At the r²SCAN+U level, monoclinic VO4Se (P21/c) shows a shear modulus of elasticity of 34.4 GPa, a tensile modulus of 86.9 GPa, a Poisson's ratio of 0.26, a density ρ of 4.16 g/cm³, a bulk modulus B of 47.4 GPa and an A^U of 4.6.